Calculated properties

| Formula | Space group | System | Theory | Remark | Result |
|---|---|---|---|---|---|
| Si$_3$N$_4$(0001) (β phase, NH$_2$ coverage: 6.0 nm⁻², NH coverage: 6.0 nm⁻²) | - | one impact of a neutral 50 eV Ar atom, incident along the normal, aimed at a point 0.1 Å from the highest Si atom, on a line that passes 0.52 Å from H 0.9 Å above the top and 0.98 Å from N at the top, slab at 0 K | r2SCAN molecular dynamics | not checked against measurements; one trajectory, not a mean | final kinetic energy of the scattered Ar atom 3.25 eV; final-to-initial energy ratio of scattered Ar 6.5 %; outgoing angle of the reflected argon atom with respect to the surface normal 15 °; total scattering angle of reflected Ar with respect to the incident beam direction 165 ° |
| amorphous In-Zn oxide (In:Zn = 2:1) | - | O atom (neighbours Zn at 2.01 Å (which has 4 O), In at 2.03 Å (4 O), In at 2.17 Å (6 O), In at 2.23 Å (6 O); 3.92 Å from the defect) at an O vacancy (charge +2; the missing O was bonded to 3 In and 1 Zn; nearest metals In at 2.3 Å, Zn at 2.4 Å, In at 2.7 Å, In at 2.8 Å and In at 3.0 Å) | LAK with a full core hole on r2SCAN geometries | such values missed their lab check; a learned potential made the glass; includes a lasting rearrangement of the glass | oxygen K-edge absorption threshold shift ΔE relative to the same atom in the absence of the defect 0.17 eV; O K-edge NEXAFS centroid shift referenced to the same atom without the defect 0.02 eV |
| antipolar Pbca-Hf$_{0.5}$Zr$_{0.5}$O$_2$ with 6.25% of the host cations replaced by magnesium and 3.12% of the oxygen sites left vacant to compensate | - | 0% biaxial strain relative to the polar phase's (001) plane, lowest-energy orientation for this phase, one Hf$_{15}$Zr$_{15}$Mg$_2$O$_{62}$ SQS cell | DFT (PBEsol) | not checked against measurements | shortest pseudocubic lattice parameter 5.040 Å; middle pseudocubic lattice parameter 5.067 Å; largest pseudocubic lattice parameter 5.214 Å |
| monoclinic Ga$_2$O$_3$ | - | Ga$_\text{i}$-Ca$_\text{Ga}$ associate, charge +2, on the Ga site with 4 O at 1.84 to 1.87 Å and the Ga site with 6 O at 1.94 to 2.07 Å, atom: Ca with 7 O at 2.05 to 2.59 Å, part of the defect | HSE06 ΔSCF on r2SCAN geometries | such values missed their lab check, which had only other elements | Ca 2p core-level shift with respect to Ca_Ga in the -1 charge state 1.62 eV |
| protonolysis reaction Hf(CH$_3$O)$_3$(OH)(g) + H$_2$O(g) → Hf(CH$_3$O)$_2$(OH)$_2$(g) + CH$_3$OH(g) | - | - | PW6B95-D3(BJ)//ωB97X-D3(BJ) | the same calculation in ωB97M-V missed its lab check on activation energies; the saddle lies below the separated products | activation enthalpy at 298 K relative to the separated reactants on the singlet surface -7.8 kJ mol⁻¹ |
| ordered Mg$_{0.5}$Zn$_{0.5}$O | Pmc2$_1$ | Mn$_\text{Mg}$, ordered alloy, chemical potentials referenced to the elemental phases | r2SCAN with HSE06 band edges | not checked against measurements | energy of defect formation with the Fermi level at the gap centre 1.83 eV; favoured charge state with the Fermi energy at the middle of the band gap 1 e |
| gaseous LaCl2(OiPr) | - | name: dichloro(isopropoxo)lanthanum | G0W0@ωB97X-D3(BJ)//ωB97X-D3(BJ) | not checked against measurements | electron binding energy of occupied level 13, numbered downward from the highest with degenerate levels taken together 19.1 eV; electron binding energy of occupied level 14, numbered downward from the highest with degenerate levels taken together 22.6 eV; electron binding energy of occupied level 15, numbered downward from the highest with degenerate levels taken together 22.7 eV; electron binding energy of occupied level 16, numbered downward from the highest with degenerate levels taken together 23.6 eV; electron binding energy of occupied level 17, numbered downward from the highest with degenerate levels taken together 26.5 eV; electron binding energy of occupied level 18, numbered downward from the highest with degenerate levels taken together 26.7 eV |
| baddeleyite-type HfO$_2$ | - | Rh$_\text{i}$, charge +2, spin 1/2, about Ci symmetry, nucleus: O with 4 Hf at 2.18 to 2.28 Å, 2.61 Å from the atom with the most spin, mean of 2 alike | DD-PBE0 on HSE06 geometries | the sign means little, as η is near 1 | e²qQ/h for ¹⁷O -1.74 MHz |
| single Re atom on freestanding 1T-PtS$_2$ monolayer with two S vacancies at nearest sites on opposite faces | - | at its energetically most favourable site | r2SCAN+rVV10 | a lower state that displaces an atom of the sheet isn't counted | perpendicular distance from the mid-plane of the sheet 0.66 Å; net atomic charge of Re from Bader analysis 1.17 e; Hirshfeld magnetic moment of Re 1.27 Bohr magnetons; total spin magnetic moment 3 Bohr magnetons; r$_{min}$(Re–S) 2.24 Å; r$_{min}$(Re–Pt) 2.50 Å |
| an extra B atom in amorphous Ti35Al15N50 | - | relaxed from the largest voids, mean over sites | r2SCAN meta-GGA | a learned potential made the glass | Bader charge of B at its equilibrium site 0.85 e; QTAIM atomic volume of B at the equilibrium position 7.3 Å3; atomic magnetic moment of B at a local energy minimum 0 Bohr magnetons; distance from B to its nearest neighbor at rest 1.55 Å |
| Ir | Fm$\bar{3}$m | random distribution of Ti on the Ir sublattice, N$_{defects}$/N$_{sites}$ = 12.0/100, static ions, directional average | PBEsol + Kubo-Greenwood | spin-orbit coupling, which is left out, would probably raise it | residual resistivity ρ$_0$ 38.5 micro-ohm cm; specific residual resistivity of the defects ρ$_0$/c 3.2 μΩ cm per % of sites |
| amorphous phase of TiSi$_2$O$_6$ | - | reaction Si-O + NH3 → Si-NH2 + H-O of one molecule with one Si-O bond, one bond selected for low product energy, r = 1.61 Å, CN(attacked Si) = 4 O, CN(leaving O) = 1 Si + 1 Ti, angle at the leaving atom 159° | transition-state theory on r2SCAN+rVV10 | not checked against measurements; a learned potential made the glass; other bonds change too; the search is unsure in glasses with a metal; the highest of 3 saddles; rough, as the saddle's unstable mode wasn't resolved; no tunnelling or back reaction | log10 of the first-order rate constant in s⁻¹ at 400 °C for a molecule adjacent to the bond 8.6; log10 of the first-order rate constant in s⁻¹ at 900 °C for a molecule adjacent to the bond 10.4 |
| reaction MoH2Cp2* → MoH2(Cp)* + (Cp)* on Si-terminated tetragonal MoSi2(112) precovered with 6.1 Cl per nm² | - | surface cell area 1.65 nm² | rev-vdW-DF2 | this method missed its lab check on clean surfaces' barriers; the surface itself rearranges; the layer rearranges into a higher form than its reference, and a lower one may exist; the search may have missed a lower arrangement of the layer; may include a further rebuilding of the surface; DFT didn't follow the whole path | E$_{TS}$ relative to the gas-phase reactant 1.84 eV |
| cubic SiC (3C, F-43m) doped with 7.6×10²⁰ cm⁻³ Cd (1.56% of the Si sites) | - | neutral dopants in a periodic supercell, undoped r2SCAN lattice parameters, without SOC | TASK on r2SCAN geometries | not checked against measurements; the valence band edge is ill-defined | calculated band-centre energy of the second-lowest minority-spin gap-state band, referenced to the VBM 0.74 eV; calculated E$_{min}$ − E$_{VBM}$ of the second-lowest minority-spin in-gap impurity band 0.64 eV; calculated top of the second-lowest minority-spin impurity band in the gap above the valence band edge 0.84 eV; occupation of the second-lowest minority-spin in-gap impurity band 4 %; Cd-projected weight of the second-lowest minority-spin IB in the gap 18 %; 2nd-lowest minority-spin in-gap IB weight on Cd's neighbors 38 % |
| SiH$_2$I$_2$ + Si$_2$Cl$_6$ → SiHI$_2$SiCl$_3$ + SiHCl$_3$ (silylation, gas phase) | - | - | ωB97X-D3(BJ) | - | S(TS) − S(separated reactants) at 298 K and 1 bar on the singlet spin surface -191.0 J/(mol K); vibrational zero-point component of Δ‡H on the singlet PES referenced to the separated reactants 3.0 kJ mol⁻¹ |
| a-Ga-Zn-O (cation ratio Ga:Zn = 1:5) | - | Zn atom (bonded to 3 O; to 4 O without the defect; 2.71 Å from the defect) at an O vacancy (charge +2; the missing O was bonded to 1 Ga and 3 Zn; nearest metals Ga at 2.0 Å, Zn at 2.1 Å, Zn at 2.6 Å, Zn at 2.7 Å and Ga at 3.2 Å) | LAK on r2SCAN geometries | such values missed their lab check; a learned potential made the glass | C_Q(⁶⁷Zn) 47.1 MHz |